{"formula": "NiAu5Sn6", "sg": "R-3", "xc": "PBEsol", "remark": "doubtful", "energy of mixing from AuSn and NiSn in the P63/mmc structure [meV/atom]": 13.60}